First-principles data

trigonal La2MgAu4Sn [P-3m1] by r²SCAN => ⟨V_Bader⟩(La) 21.9 Å³, ⟨V_Bader⟩(Mg) 7.9 Å³, ⟨V_Bader⟩(Au) 28.1 Å³, ⟨V_Bader⟩(Sn) 26.0 Å³
tetragonal TaPd2Pt [I-4m2] by r²SCAN => ⟨V_Bader⟩(Ta) 12.6 Å³, ⟨V_Bader⟩(Pd) 15.3 Å³, ⟨V_Bader⟩(Pt) 18.1 Å³
4H-BaRhO3 by r²SCAN => ⟨V_Bader⟩(Ba) 22.2 Å³, ⟨V_Bader⟩(Rh) 10.5 Å³, ⟨V_Bader⟩(O) 12.1 Å³
RbCeNiS3 [Cmcm] by r²SCAN+rVV10 => ⟨V_Bader⟩(Rb) 27.0 Å³, ⟨V_Bader⟩(Ce) 18.4 Å³, ⟨V_Bader⟩(Ni) 13.2 Å³, ⟨V_Bader⟩(S) 29.9 Å³
monoclinic AgHg2Br5 [Cm] by r²SCAN+rVV10 => ⟨V_Bader⟩(Ag) 20.2 Å³, ⟨V_Bader⟩(Hg) 21.6 Å³, ⟨V_Bader⟩(Br) 34.0 Å³
tetragonal EuMg2Si2 [I4/mmm] by r²SCAN => ⟨V_Bader⟩(Eu) 21.6 Å³, ⟨V_Bader⟩(Mg) 6.8 Å³, ⟨V_Bader⟩(Si) 36.1 Å³
monoclinic Ag2Au2Zn5 [C2/m] by r²SCAN => ⟨V_Bader⟩(Ag) 17.2 Å³, ⟨V_Bader⟩(Au) 20.0 Å³, ⟨V_Bader⟩(Zn) 13.7 Å³
KMgNiAtO6 [P312] by r²SCAN+U => ⟨V_Bader⟩(K) 21.2 Å³, ⟨V_Bader⟩(Mg) 4.6 Å³, ⟨V_Bader⟩(Ni) 9.2 Å³, ⟨V_Bader⟩(At) 11.5 Å³, ⟨V_Bader⟩(O) 16.0 Å³
orthorhombic ScZnAl [Immm] by r²SCAN => ⟨V_Bader⟩(Sc) 12.1 Å³, ⟨V_Bader⟩(Zn) 22.4 Å³, ⟨V_Bader⟩(Al) 18.6 Å³
orthorhombic Ba3In4 [Immm] by r²SCAN => ⟨V_Bader⟩(Ba) 33.8 Å³, ⟨V_Bader⟩(In) 43.5 Å³
orthorhombic LiBa4AuO6 [Cmcm] by r²SCAN => ⟨V_Bader⟩(Li) 3.4 Å³, ⟨V_Bader⟩(Ba) 24.2 Å³, ⟨V_Bader⟩(Au) 19.7 Å³, ⟨V_Bader⟩(O) 15.7 Å³
monoclinic Tl2CaFeCl6 [P2_1/c] by r²SCAN+U+rVV10 => ⟨V_Bader⟩(Tl) 30.7 Å³, ⟨V_Bader⟩(Ca) 12.7 Å³, ⟨V_Bader⟩(Fe) 10.8 Å³, ⟨V_Bader⟩(Cl) 29.4 Å³
BiMgO(AsO4) [P-1] by r²SCAN => ⟨V_Bader⟩(Bi) 19.7 Å³, ⟨V_Bader⟩(Mg) 4.8 Å³, ⟨V_Bader⟩(As) 7.7 Å³, ⟨V_Bader⟩(O) 14.8 Å³
rhombohedral NiPd(BO3)2 [R-3] by r²SCAN+U => ⟨V_Bader⟩(Ni) 8.6 Å³, ⟨V_Bader⟩(Pd) 10.7 Å³, ⟨V_Bader⟩(B) 1.5 Å³, ⟨V_Bader⟩(O) 11.3 Å³
rhombohedral CaAu8Bi3 [R3m] by r²SCAN => ⟨V_Bader⟩(Ca) 13.8 Å³, ⟨V_Bader⟩(Au) 21.0 Å³, ⟨V_Bader⟩(Bi) 25.3 Å³
La2Ni4ZnAs3 [P-4m2] by r²SCAN => ⟨V_Bader⟩(La) 20.3 Å³, ⟨V_Bader⟩(Ni) 13.7 Å³, ⟨V_Bader⟩(Zn) 14.2 Å³, ⟨V_Bader⟩(As) 19.6 Å³
triclinic C15H15F3N4O2 [P-1] by r²SCAN+rVV10 => ⟨V_Bader⟩(C) 9.2 Å³, ⟨V_Bader⟩(H) 5.6 Å³, ⟨V_Bader⟩(O) 17.2 Å³, ⟨V_Bader⟩(N) 12.9 Å³, ⟨V_Bader⟩(F) 15.2 Å³
triclinic Ca13Pt2 [P-1] by r²SCAN => ⟨V_Bader⟩(Ca) 33.1 Å³, ⟨V_Bader⟩(Pt) 68.5 Å³
Sc5Rh4Si6 [Immm] by r²SCAN => ⟨V_Bader⟩(Sc) 11.0 Å³, ⟨V_Bader⟩(Rh) 20.9 Å³, ⟨V_Bader⟩(Si) 17.7 Å³
orthorhombic ZnCO3 [Pnma] by r²SCAN => ⟨V_Bader⟩(Zn) 8.8 Å³, ⟨V_Bader⟩(C) 2.8 Å³, ⟨V_Bader⟩(O) 12.2 Å³
tetragonal Hf2MnCoIr2Al2 [P-4m2] by r²SCAN => ⟨V_Bader⟩(Hf) 12.4 Å³, ⟨V_Bader⟩(Mn) 13.8 Å³, ⟨V_Bader⟩(Co) 14.6 Å³, ⟨V_Bader⟩(Ir) 27.2 Å³, ⟨V_Bader⟩(Al) 7.4 Å³
rhombohedral Sr3Ni7B2 [R-3m] by r²SCAN => ⟨V_Bader⟩(Sr) 16.6 Å³, ⟨V_Bader⟩(Ni) 15.2 Å³, ⟨V_Bader⟩(B) 8.4 Å³
tetragonal K2NaPuF8 [I4/mmm] by r²SCAN+U => ⟨V_Bader⟩(K) 18.1 Å³, ⟨V_Bader⟩(Na) 8.9 Å³, ⟨V_Bader⟩(Pu) 13.9 Å³, ⟨V_Bader⟩(F) 15.1 Å³
CsSrNp2O7 [C2/m] by r²SCAN+U => ⟨V_Bader⟩(Cs) 38.5 Å³, ⟨V_Bader⟩(Sr) 16.8 Å³, ⟨V_Bader⟩(Np) 15.1 Å³, ⟨V_Bader⟩(O) 16.2 Å³
monoclinic MnNi4Sn [C2/m] by r²SCAN => ⟨V_Bader⟩(Mn) 10.6 Å³, ⟨V_Bader⟩(Ni) 12.1 Å³, ⟨V_Bader⟩(Sn) 15.8 Å³
antiperovskite Co3GaN by r²SCAN => ⟨V_Bader⟩(Co) 10.4 Å³, ⟨V_Bader⟩(Ga) 12.9 Å³, ⟨V_Bader⟩(N) 7.6 Å³
monoclinic CsSe2 [C2/c] by r²SCAN+rVV10 => ⟨V_Bader⟩(Cs) 38.0 Å³, ⟨V_Bader⟩(Se) 33.8 Å³
orthorhombic SrAg7Al5 [Imm2] by r²SCAN => ⟨V_Bader⟩(Sr) 17.8 Å³, ⟨V_Bader⟩(Ag) 21.5 Å³, ⟨V_Bader⟩(Al) 13.4 Å³
orthorhombic Dy3NS3 [Pnma] by r²SCAN => ⟨V_Bader⟩(Dy) 15.6 Å³, ⟨V_Bader⟩(N) 15.5 Å³, ⟨V_Bader⟩(S) 28.0 Å³
orthorhombic HoNiGe2 [Cmcm] by r²SCAN => ⟨V_Bader⟩(Ho) 16.3 Å³, ⟨V_Bader⟩(Ni) 14.2 Å³, ⟨V_Bader⟩(Ge) 19.4 Å³
Tl-2212 (Tl2Ba2CaCu2O8) by r²SCAN+U => ⟨V_Bader⟩(Tl) 19.1 Å³, ⟨V_Bader⟩(Ba) 22.6 Å³, ⟨V_Bader⟩(Ca) 11.0 Å³, ⟨V_Bader⟩(Cu) 10.4 Å³, ⟨V_Bader⟩(O) 13.5 Å³
tetragonal Rh5Ir2Pt [I4/mmm] by r²SCAN => ⟨V_Bader⟩(Rh) 13.4 Å³, ⟨V_Bader⟩(Ir) 14.7 Å³, ⟨V_Bader⟩(Pt) 16.0 Å³